Computed values

We ran r2SCAN meta-GGA on an O atom (bonded to 2 In and 1 Ga; 3.76 Å from the defect) at interstitial H (charge -1; as H on metal; nearest metals In at 1.7 Å, Ga at 2.5 Å, Ga at 2.6 Å, Ga at 3.3 Å and Ga at 3.3 Å) in amorphous In-Ga-Zn-O (In:Ga:Zn = 2:2:1) (remark: such values missed their lab check; a learned potential made the glass; the structure isn't a minimum in HSE06; usually not the lowest form at this charge) and found that its ¹⁷O QCC (C_Q) is 4.54 MHz and its quadrupolar asymmetry parameter η_Q is 0.35.
We ran r2SCAN meta-GGA on an O atom (of a hydroxyl; neighbours Zn at 2.03 Å (which has 4 O), In at 2.19 Å (5 O), Zn at 2.42 Å (5 O); H at 0.977 Å; 0.98 Å from the defect) at interstitial H (charge +1; as a hydroxyl; nearest metals Ga at 2.3 Å, Zn at 2.5 Å, Zn at 2.5 Å, In at 2.6 Å and Zn at 2.7 Å) in amorphous InGaZnO4 (remark: such values missed their lab check; a learned potential made the glass) and found that its ¹⁷O QCC (C_Q) is -5.50 MHz and its quadrupolar asymmetry parameter η_Q is 0.81.
When an O atom (bonded to 3 Ga; 2.79 Å from the defect) (the lower in coupling of 2 such) at interstitial H (charge -1; as H on metal; nearest metals Ga at 1.5 Å, Ga at 2.3 Å, Ga at 3.0 Å, Ga at 3.4 Å and Ga at 3.5 Å) in amorphous-phase Ga2O3 is calculated with r2SCAN meta-GGA (remark: such values missed their lab check; a learned potential made the glass; usually not the lowest form at this charge; includes a lasting rearrangement of the glass), the ¹⁷O QCC (C_Q) is 4.95 MHz and the quadrupolar asymmetry parameter η_Q is 0.42.
We ran HSE06 on r2SCAN geometries on an O atom (bonded to 3 In and 1 Zn at 1.99 to 2.27 Å) in amorphous indium zinc oxide with an atomic In:Zn ratio of 5:1 (undefected host, quenched structure no. 2) (remark: such values missed their lab check; a learned potential made the glass) and found that its ¹⁷O QCC (C_Q) is 2.25 MHz.
When an O atom (bonded to 1 In and 3 Zn; 3.68 Å from the defect) at interstitial H (charge +1; as a hydroxyl; nearest metals Zn at 2.2 Å, Zn at 2.3 Å, In at 2.4 Å, Zn at 2.8 Å and In at 2.9 Å) in amorphous indium zinc oxide with an atomic In:Zn ratio of 1:1 is calculated with r2SCAN meta-GGA (remark: such values missed their lab check; a learned potential made the glass), the ¹⁷O QCC (C_Q) is 3.34 MHz and the quadrupolar asymmetry parameter η_Q is 0.46.
We ran r2SCAN with semicore states on an O atom (bonded to 2 Ga and 2 Zn at 1.88 to 2.07 Å) in amorphous In-Ga-Zn-O (In:Ga:Zn = 1:4:1) (undefected host, quenched structure no. 2) (remark: such values missed their lab check; a learned potential made the glass) and found that its ¹⁷O QCC (C_Q) is -2.95 MHz.
When an O atom (bonded to 4 Zn at 1.92 to 2.04 Å) in amorphous indium zinc oxide with an atomic In:Zn ratio of 1:3 (undefected host, quenched structure no. 1) is calculated with r2SCAN meta-GGA (remark: such values missed their lab check; a learned potential made the glass), the ¹⁷O QCC (C_Q) is -1.46 MHz and the quadrupolar asymmetry parameter η_Q is 0.67.
We ran LAK on r2SCAN geometries on an O atom (bonded to 3 Ga; 2.31 Å from the defect) at interstitial H (charge -1; as a hydroxyl; nearest metals Ga at 2.4 Å, Ga at 2.7 Å, In at 2.7 Å, Ga at 2.9 Å and Ga at 3.6 Å) in amorphous indium gallium oxide with an atomic In:Ga ratio of 1:5 (remark: such values missed their lab check; a learned potential made the glass; metals trap two of the electrons, and in HSE06 such forms are almost never as stable as charge +1; includes a lasting rearrangement of the glass) and found that its ¹⁷O QCC (C_Q) is -4.36 MHz.
When an O atom (bonded to 3 In and 1 Zn at 1.99 to 2.23 Å) in amorphous In-Ga-Zn-O (In:Ga:Zn = 10:1:1) (undefected host, quenched structure no. 4) is calculated with LAK on r2SCAN geometries (remark: such values missed their lab check; a learned potential made the glass), the ¹⁷O QCC (C_Q) is -2.75 MHz.
We ran LAK on r2SCAN geometries on an O atom (bonded to 1 Ga and 3 Zn; to 1 Ga and 2 Zn without the defect; 3.06 Å from the defect) at interstitial H (charge -1; as a hydroxyl; nearest metals Zn at 2.5 Å, Zn at 2.6 Å, Zn at 2.7 Å, Zn at 3.0 Å and Zn at 3.0 Å) in amorphous Ga-Zn oxide (Ga:Zn = 1:5) (remark: such values missed their lab check; a learned potential made the glass; it may ionize in a larger cell; metals trap two of the electrons, and in HSE06 such forms are almost never as stable as charge +1) and found that its ¹⁷O QCC (C_Q) is -2.51 MHz.
When an O atom (bonded to 3 Zn; 2.76 Å from the defect) at interstitial H (charge +1; as a hydroxyl; nearest metals Zn at 2.3 Å, In at 2.5 Å, Zn at 2.6 Å, In at 2.7 Å and Zn at 3.2 Å) in amorphous In-Ga-Zn-O (In:Ga:Zn = 1:1:2) is calculated with LAK on r2SCAN geometries (remark: such values missed their lab check; a learned potential made the glass), the ¹⁷O QCC (C_Q) is 3.72 MHz.
We ran r2SCAN with semicore states on an O atom (bonded to 4 In at 2.17 to 2.31 Å) in amorphous indium gallium oxide with an atomic In:Ga ratio of 1:1 (undefected host, quenched structure no. 4) (remark: such values missed their lab check; a learned potential made the glass) and found that its ¹⁷O QCC (C_Q) is -1.72 MHz.
We ran r2SCAN meta-GGA on an O atom (bonded to 2 In and 2 Zn; 2.83 Å from the defect) at an O vacancy (charge +2; the missing O was bonded to 4 Zn; nearest metals Zn at 2.2 Å, Zn at 2.3 Å, Zn at 2.5 Å, Zn at 2.6 Å and Zn at 2.7 Å) in amorphous In-Ga-Zn-O (In:Ga:Zn = 1:3:6) (remark: such values missed their lab check; a learned potential made the glass) and found that its ¹⁷O QCC (C_Q) is 2.54 MHz and its quadrupolar asymmetry parameter η_Q is 0.87.
We ran HSE06 on r2SCAN geometries on an O atom (bonded to 3 In and 1 Zn at 1.91 to 2.27 Å) in amorphous indium zinc oxide with an atomic In:Zn ratio of 2:1 (undefected host, quenched structure no. 2) (remark: such values missed their lab check; a learned potential made the glass) and found that its ¹⁷O QCC (C_Q) is -1.83 MHz.
When an O atom (bonded to 4 In; 2.63 Å from the defect) at interstitial H (charge +1; as a hydroxyl; nearest metals Ga at 2.5 Å, Zn at 2.6 Å, In at 2.7 Å, In at 2.9 Å and In at 3.1 Å) in amorphous In-Ga-Zn-O (In:Ga:Zn = 3:1:1) is calculated with HSE06 on r2SCAN geometries (remark: such values missed their lab check; a learned potential made the glass), the ¹⁷O QCC (C_Q) is 2.02 MHz.
When an O atom (bonded to 3 In and 1 Zn at 1.92 to 2.48 Å) in amorphous In-Ga-Zn oxide (In:Ga:Zn = 5:1:3) (defect-free, quenched sample 2) is calculated with r2SCAN with semicore states (remark: such values missed their lab check; a learned potential made the glass), the ¹⁷O QCC (C_Q) is 2.79 MHz.